Calculated properties

r²SCAN predicts that YAgTe2 [P-421m] has a band edge's slope at 300 K (valence edge at a fixed lattice) of 0.14 meV/K, a band edge's zero point shift (valence edge at a fixed lattice) of 20 meV and a band edge's shift at 300 K (valence edge at a fixed lattice) of 56 meV.
r²SCAN predicts that barium diselenide (BaSe₂) [C2/c] has a band edge's slope at 300 K (valence edge at a fixed lattice) of 0.46 meV/K, a band edge's zero point shift (valence edge at a fixed lattice) of 60 meV and a band edge's shift at 300 K (valence edge at a fixed lattice) of 166 meV.
r²SCAN predicts that 2H-CuGaO2 [P63/mmc] has a band edge's slope at 300 K (valence edge at a fixed lattice) of 0.01 meV/K, a band edge's zero point shift (valence edge at a fixed lattice) of 125 meV and a band edge's shift at 300 K (valence edge at a fixed lattice) of 125 meV.
r²SCAN gives Cs₃NiF₇ [P4/mbm] (remark: The zero-point shift is larger than 1.5 eV, far beyond any that we have tested, so it's doubtful; By 300 K the gap moves by over half of itself, which is too much for a theory of second order) a band edge's slope at 300 K (valence edge at a fixed lattice) of 1.49 meV/K, a band edge's zero point shift (valence edge at a fixed lattice) of 284 meV and a band edge's shift at 300 K (valence edge at a fixed lattice) of 642 meV.
r²SCAN gives wollastonite (monocalcium silicate) [P-1] a band edge's slope at 300 K (valence edge at a fixed lattice) of 0.62 meV/K, a band edge's zero point shift (valence edge at a fixed lattice) of 492 meV and a band edge's shift at 300 K (valence edge at a fixed lattice) of 598 meV.
r²SCAN gives In₆WO₁₂ [R-3] a band edge's slope at 300 K (valence edge at a fixed lattice) of 0.56 meV/K, a band edge's zero point shift (valence edge at a fixed lattice) of 357 meV and a band edge's shift at 300 K (valence edge at a fixed lattice) of 461 meV.
r²SCAN predicts that IrSbTe [P2₁3] has a band edge's slope at 300 K (conduction edge at a fixed lattice) of -0.14 meV/K, a band edge's zero point shift (conduction edge at a fixed lattice) of -20 meV and a band edge's shift at 300 K (conduction edge at a fixed lattice) of -49 meV.
r²SCAN predicts that copper tantalum telluride (Cu₃TaTe₄) [P-43m] has a band edge's slope at 300 K (valence edge at a fixed lattice) of 0.09 meV/K, a band edge's zero point shift (valence edge at a fixed lattice) of 8 meV and a band edge's shift at 300 K (valence edge at a fixed lattice) of 29 meV.
r²SCAN predicts that gallium(III) antimonide (GaSb) has a band edge's slope at 300 K (valence edge at a fixed lattice) of 0.12 meV/K, a band edge's zero point shift (valence edge at a fixed lattice) of 13 meV and a band edge's shift at 300 K (valence edge at a fixed lattice) of 42 meV.
r²SCAN predicts that cuprite dicopper oxide has a band edge's slope at 300 K (conduction edge at a fixed lattice) of -0.57 meV/K, a band edge's zero point shift (conduction edge at a fixed lattice) of -51 meV and a band edge's shift at 300 K (conduction edge at a fixed lattice) of -193 meV.
r²SCAN predicts that MgSiO3 post-perovskite [Cmcm] has a band edge's slope at 300 K (valence edge at a fixed lattice) of 0.37 meV/K, a band edge's zero point shift (valence edge at a fixed lattice) of 490 meV and a band edge's shift at 300 K (valence edge at a fixed lattice) of 540 meV.
r²SCAN predicts that chalcopyrite magnesium silicon arsenide has a band edge's slope at 300 K (valence edge at a fixed lattice) of 0.18 meV/K, a band edge's zero point shift (valence edge at a fixed lattice) of 33 meV and a band edge's shift at 300 K (valence edge at a fixed lattice) of 70 meV.
r²SCAN gives BaSiO3 [R-3m] a band edge's slope at 300 K (valence edge at a fixed lattice) of 0.28 meV/K, a band edge's zero point shift (valence edge at a fixed lattice) of 328 meV and a band edge's shift at 300 K (valence edge at a fixed lattice) of 363 meV.
r²SCAN predicts that Zn₄Te₃Se [P-43m] has a band edge's slope at 300 K (conduction edge at a fixed lattice) of -0.16 meV/K, a band edge's zero point shift (conduction edge at a fixed lattice) of -19 meV and a band edge's shift at 300 K (conduction edge at a fixed lattice) of -58 meV.
r²SCAN gives lutetium disilicate (Lu₂Si₂O₇) [C2/m] a band edge's slope at 300 K (conduction edge at a fixed lattice) of -0.33 meV/K, a band edge's zero point shift (conduction edge at a fixed lattice) of -202 meV and a band edge's shift at 300 K (conduction edge at a fixed lattice) of -255 meV.
r²SCAN gives beta-digallium triselenide [Cc] a band edge's slope at 300 K (conduction edge at a fixed lattice) of -0.33 meV/K, a band edge's zero point shift (conduction edge at a fixed lattice) of -41 meV and a band edge's shift at 300 K (conduction edge at a fixed lattice) of -117 meV.